Calculations on a sheet of CoI3 in C2/m (2 layers) with HSE12 yield a calculated minimum direct band gap of 2.124 eV.
Calculations on TlGeI3 in Pnma with sX-LDA yield a calculated minimum direct band gap of 2.440 eV.